a free-standing (001) film of 6 cation layers cut from polar orthorhombic (Pca21) HfO2, polar axis c, 1×2 cell, with 3 × (OH⁻ added on the positive face and H⁺ added on the negative face) per 52 Å² cell | one-shot HSE06 on r²SCAN+rVV10 orbitals and geometries (remark: not checked against measurements; sensitive to the arrangement of H; the k-mesh can miss a band edge) | electron affinity (EA) based on the bulk conduction band edge, on the face with positive polarisation charge: 1.93 eV | bulk-based EA of the negatively polarized surface: 1.20 eV